Computed values

compound & symmetry & theory & bulk modulus [GPa] \\
\hline
La$_2$O$_2$Se & I4/mmm & DFT (r2SCAN) & 75 \\
Ca$_7$Ge$_6$ & Pnma & DFT (r2SCAN) & 46 \\
SrHfPd$_2$ & P4/mmm & DFT (r2SCAN) & 82 \\
ordered W$_{0.25}$Mo$_{0.75}$ & R-3m & DFT (r2SCAN) & 285 \\
Ti$_3$MoGa$_2$ & P4/mmm & DFT (r2SCAN) & 139 \\
ordered Ba$_{2.5}$Sr$_{0.5}$Sb$_2$ & C2/m & r2SCAN+rVV10 & 27 \\
ScNiIn$_5$ & P4/mmm & DFT (r2SCAN) & 74 \\
HfCoBN & P4/nmm & DFT (r2SCAN) & 276 \\
ZnMnAl$_4$Se$_8$ & C2 & DFT (r2SCAN) & 42 \\
YbFe$_6$Ge$_6$ & P6/mmm & DFT (r2SCAN) & 127 \\
Y4IrGa12 & Im-3m & DFT (r2SCAN) & 91 \\
Sr$_2$HfSnO$_6$ & P2$_1$/c & DFT (r2SCAN) & 166 \\
Zn$_3$CoO$_4$ & Pmn2$_1$ & r2SCAN+U & 149 \\
NbVMn$_2$ & P4/mmm & DFT (r2SCAN) & 85 \\
Sr2PdCu & R3m & r2SCAN+rVV10 & 28 \\
La5As4S & I4/mmm & r2SCAN+rVV10 & 74 \\